PBE0-D3(BJ)/SMD//B3LYP-D4 run on aqueous reaction H2O + H16Ge10 (SMILES [GeH2]1[GeH]2[GeH2][GeH]3[GeH2][GeH]1[GeH2][GeH]([GeH2]2)[GeH2]3) → H18Ge10O (SMILES [OH][GeH]1[GeH2][GeH]2[GeH2][GeH]([GeH3])[GeH2][GeH]([GeH2]1)[GeH2]2), undissociated molecules at 1 mol/L in pure water, no explicit solvent (remark: checked against only a few measurements) finished: Gibbs energy of reaction at 25 °C = 62.0 kJ/mol
transition-state theory with Eckart tunneling on r2SCAN-D4//ωB97X-D3(BJ) run on formation of PtH(CH₃)₂Br(CO) from Pt(CH₃)₂(CO) and HBr by gas-phase oxidative addition (remark: the same calculation in ωB97M-V missed its lab check on rates; part of the path wasn't followed, so the barrier may be higher; overstated, as the saddle lies below the reactants; may be far slower at low pressure) finished: log10 of the rate constant in cm³ molecule⁻¹ s⁻¹ (100 °C, high-pressure limit) = -9.6, log10 of the rate constant in cm³ molecule⁻¹ s⁻¹ (200 °C, high-pressure limit) = -9.5, log10 of the rate constant in cm³ molecule⁻¹ s⁻¹ (300 °C, high-pressure limit) = -9.7, log10 of the rate constant in cm³ molecule⁻¹ s⁻¹ (400 °C, high-pressure limit) = -9.9
HSE06 (partly with r2SCAN force constants) + T-matrix and Boltzmann transport run on α-Ga₂O₃ (space group R-3c), phosphorus substitutional on oxygen, charge +5, P relaxed off the site, like an interstitial beside a vacancy, no free-carrier scattering, averaged over directions (remark: the same calculation in r2SCAN missed its lab check on dopants that give free carriers; the defect's scattering is probably a little low) finished: threshold defect concentration (lowering the lattice thermal conductivity at 300 K by 10%) = 1.3e+19 cm⁻³, threshold defect concentration (lowering the lattice thermal conductivity at 300 K by 50%) = 2.1e+20 cm⁻³
rev-vdW-DF2 run on TS for inward diffusion of F at Cu(100), 1.7 F atoms/nm², between its most stable site on the surface and that 2.15 to 4.3 Å deep (remark: the saddle leads to a state with a displaced host atom) finished: vibrational frequency of F in the fixed host (lower of two modes across the path) = 172 cm⁻¹, vibrational frequency of F in the fixed host (higher of two modes across the path) = 284 cm⁻¹
rev-vdW-DF2 run on Os substituting for Pt in free-standing monolayer 1T-PtS₂ finished: most stable charge with Fermi level in mid gap = 0.00 e
transition-state theory on RPBE with r2SCAN+rVV10's prefactor run on P adatom on Ag(111) (remark: the same calculation in r2SCAN+rVV10 missed its lab check on barriers) finished: rate per path of hopping in the easiest direction (25 °C) = 6.1e+10 s⁻¹, rate per path of hopping in the easiest direction (100 °C) = 1.4e+11 s⁻¹
HISS run on 3C-SiC (space group F-43m), Fe on Si's site, net spin 4 μB at charge 0 and 5 μB at charge -1 (remark: such values missed their lab check) finished: relaxation energy (charge 0, from the geometry of charge -1) = 0.31 eV, Huang Rhys factor (charge 0, from the geometry of charge -1) = 4.1, effective phonon energy (charge 0, along the 0/-1 configuration coordinate) = 67 meV, relaxation energy (charge -1, from the geometry of charge 0) = 0.33 eV, Huang Rhys factor (charge -1, from the geometry of charge 0) = 4.1, effective phonon energy (charge -1, along the 0/-1 configuration coordinate) = 71 meV
LAK on r2SCAN geometries run on a-In-Zn-O (cation ratio In:Zn = 2:1), In atom (bonded to 6 O; 3.28 Å from the defect) at an O vacancy holding two H (charge +2; as one H on metal and a hydroxyl; the missing O was bonded to 4 In; nearest metals In at 1.9 Å, In at 2.4 Å, In at 2.5 Å, In at 2.9 Å and Zn at 3.5 Å) (remark: such values missed their lab check, which had only other elements; a learned potential made the glass) finished: quadrupole coupling C_Q of ¹¹⁵In = -336 MHz
r2SCAN run on HfO₂:Mg (Pca2₁, 6.25% cation-site substitution, 3.12% of O sites vacant for charge balance), (111) film at 0% biaxial strain, one quasi-random Hf30Mg2O62 cell, uniform polarization reversal with the polar and spacer layers swapping roles (remark: not checked against measurements) finished: energy of the reversed state relative to the start, with the dopants left in place = 36.4 meV per formula unit, spontaneous polarization (half the charge switched along c) = 44.9 μC/cm²
r2SCAN run on monoclinic HfO2 (space group P21/c), In on Hf's site next to Lu on Hf's site, net spin 0 μB at charge 0 and 1 μB at charge -1 (remark: one charge is never the lowest (negative U); one vibration describes it poorly; from an extrapolated curve; such barriers missed their lab check, and real ones can be far lower) finished: Marcus capture barrier (electron capture at charge 0) = 0.03 eV
r2SCAN + Kubo-Greenwood on PBEsol geometries run on amorphous W36Si54C10, melt-quenched, atoms at rest (remark: this method missed its lab check on glasses; glasses richer in Si come out far too low; a learned potential made the glass) finished: residual resistivity = 257 μΩ cm
harmonic transition-state theory on RPBE//rev-vdW-DF2 run on elementary step (CH₃)₂NNH₂* → CH₃N(CH₂)NH₂* + H* on Cl-covered Rh(111) with 6.0 preadsorbed Cl atoms per nm², 1.01 nm² cell (remark: may be too fast, as any rise to the separated fragments isn't counted) finished: log10 of the forward rate constant in s⁻¹ (200 °C) = 5.1, log10 of the forward rate constant in s⁻¹ (300 °C) = 6.5, log10 of the forward rate constant in s⁻¹ (400 °C) = 7.5